crystal & symmetry & theory & reflectance (450 nm) [%] & reflectance (550 nm) [%] & reflectance (633 nm) [%] & reflectance (650 nm) [%] \\
\hline
calcium yttrium telluride (CaY$_5$Te$_6$) & C2/m, No. 12 & r²SCAN+rVV10 & 12 & 13 & 31 & 35 \\
Ba4CaLa3Te8 & R-3m & r²SCAN+rVV10 & 22 & 14 & 10 & 10 \\
LaRhAl$_2$ intermetallic & Cmcm, No. 63 & DFT-r2SCAN & 50 & 52 & 55 & 55 \\
Y2Zn3Ga & Pmm2 & DFT-r2SCAN & 36 & 46 & 58 & 60 \\
Pt$_3$CuZn$_2$ intermetallic & P4/mmm, No. 123 & DFT-r2SCAN & 56 & 58 & 59 & 59 \\
platinum boride (PtB) & I4/mmm, No. 139 & DFT-r2SCAN & 45 & 40 & 43 & 43 \\
Sc$_4$Ru$_2$CuZn intermetallic & R$\bar{3}$m, No. 166 & DFT-r2SCAN & 45 & 49 & 44 & 45 \\
vanadium rhodium germanide (V$_{12}$RhGe$_3$) & Pmmm, No. 47 & DFT-r2SCAN & 58 & 63 & 64 & 65 \\
CaMg$_3$Cu$_2$ intermetallic & P6/mmm, No. 191 & DFT-r2SCAN & 72 & 79 & 80 & 81 \\
Sc$_6$Ru$_5$Rh intermetallic & Immm, No. 71 & DFT-r2SCAN & 39 & 41 & 34 & 32 \\
Zr3CTe & Cmcm & DFT-r2SCAN & 41 & 47 & 53 & 53 \\
calcium zirconium bismuth antimonide (Ca$_2$Zr$_2$BiSb) & P4mm, No. 99 & r²SCAN+rVV10 & 40 & 37 & 37 & 40 \\
Rh8Pt2Sn & C2/m & DFT-r2SCAN & 72 & 76 & 79 & 79 \\
Sc4Sb2TeSe & P2/m & DFT-r2SCAN & 36 & 34 & 34 & 34 \\
CaFe2O4-type NaTi$_2$O$_4$ & - & r²SCAN+U & 15 & 12 & 11 & 11 \\
CoO2 & Pnnm & r²SCAN+U & 36 & 29 & 33 & 34 \\
calcium palladium phosphide (Ca$_2$Pd$_6$P) & R$\bar{3}$m, No. 166 & DFT-r2SCAN & 44 & 45 & 45 & 47 \\
TiMnFe intermetallic & Imma, No. 74 & DFT-r2SCAN & 54 & 61 & 62 & 62 \\
LaCoGa$_4$ intermetallic & Cmcm, No. 63 & DFT-r2SCAN & 57 & 61 & 60 & 60 \\
Cu$_2$GeS$_3$ & Imm2, No. 44 & DFT-r2SCAN & 28 & 27 & 29 & 29 \\
calcium nickel arsenide (CaNi$_4$As$_2$) & R$\bar{3}$m, No. 166 & DFT-r2SCAN & 46 & 48 & 57 & 57 \\
La$_3$NiIr$_2$Zn$_3$ intermetallic & P$\bar{6}$2m, No. 189 & DFT-r2SCAN & 57 & 57 & 58 & 58 \\
zirconium niobium nickel phosphide (Zr$_4$NbNi$_4$P$_4$) & I4/m, No. 87 & DFT-r2SCAN & 44 & 44 & 50 & 51 \\
BaNiIrGa intermetallic & R3m, No. 160 & DFT-r2SCAN & 44 & 52 & 56 & 55 \\
MgZrPd$_2$Al$_2$ intermetallic & P$\bar{3}$m1, No. 164 & DFT-r2SCAN & 51 & 46 & 48 & 49 \\
barium aluminum germanide (Ba$_3$Al$_2$Ge$_4$) & C2/m, No. 12 & DFT-r2SCAN & 49 & 48 & 47 & 47 \\
Y4Ge2C & Cmce & DFT-r2SCAN & 38 & 43 & 42 & 42 \\
titanium gold gallium nitride (Ti$_4$AuGaN$_2$) & P$\bar{6}$m2, No. 187 & DFT-r2SCAN & 53 & 53 & 53 & 55 \\
Mg$_6$Rh$_5$Sn intermetallic & Immm, No. 71 & DFT-r2SCAN & 51 & 64 & 68 & 68 \\
Ni$_3$Pd intermetallic & I4/mmm, No. 139 & DFT-r2SCAN & 70 & 74 & 71 & 72 \\
BaCa2Ga2Al3 & P63/mmc & DFT-r2SCAN & 52 & 56 & 54 & 53 \\
HfCu$_2$Ga$_3$ intermetallic & Cmmm, No. 65 & DFT-r2SCAN & 53 & 55 & 54 & 53 \\